crystal & space group & functional & remark & Pugh's ductility index (B/G) & longitudinal speed of sound [km s⁻¹] & transverse sound velocity [km s⁻¹] & average sound velocity [km s⁻¹] & θ$_{Debye}$ [K] & minimum lattice thermal conductivity κ$_{min}$ [W/m-K] \\
\hline
TiTaN2 & P4/mmm & r²SCAN & metallic, and in good metals electrons carry most of the heat & 1.86 & 7.30 & 4.08 & 4.54 & 626 & 1.8 \\
AuScZn$_4$ & P6/mmm, no. 191 & r²SCAN & metallic, and in good metals electrons carry most of the heat & 2.51 & 4.24 & 2.16 & 2.42 & 287 & 0.75 \\
Ba$_2$Ga$_4$Pd$_3$Pt & P$\bar{4}$m2, no. 115 & r²SCAN & metallic, and in good metals electrons carry most of the heat & 6.13 & 3.32 & 1.21 & 1.38 & 148 & 0.42 \\
Bi$_5$Gd$_3$O$_{12}$ & I$\bar{4}$3m, no. 217 & r²SCAN & - & 1.64 & 3.79 & 2.20 & 2.44 & 283 & 0.69 \\
CaO$_6$TaW & P4$_2$nm, no. 102 & r2SCAN+U & - & 2.32 & 6.31 & 3.30 & 3.69 & 474 & 1.3 \\
C$_2$La$_2$N$_4$O & C2/c, no. 15 & r²SCAN & - & 2.54 & 5.52 & 2.80 & 3.14 & 389 & 1.1 \\
Rb2MoO4 & C2/m & r²SCAN & - & 2.81 & 3.31 & 1.63 & 1.83 & 199 & 0.49 \\
Cs$_2$SnTe$_4$ & Pnma, no. 62 & r2SCAN+rVV10 & - & 1.63 & 2.42 & 1.40 & 1.56 & 134 & 0.24 \\
MnNb$_4$S$_8$ & P6$_3$/mmc, no. 194 & r²SCAN & metallic, and in good metals electrons carry most of the heat & 1.38 & 5.31 & 3.22 & 3.56 & 399 & 0.93 \\
CdO$_2$Zn & Pna2$_1$, no. 33 & r²SCAN & - & 4.73 & 5.09 & 2.07 & 2.34 & 290 & 0.89 \\
CoFeSi$_2$Zr & I$\bar{4}$m2, no. 119 & r²SCAN & metallic, and in good metals electrons carry most of the heat & 1.67 & 7.41 & 4.28 & 4.75 & 595 & 1.6 \\
BiSiTe$_3$ & R$\bar{3}$, no. 148 & r2SCAN+rVV10 & - & 1.75 & 2.60 & 1.48 & 1.65 & 152 & 0.30 \\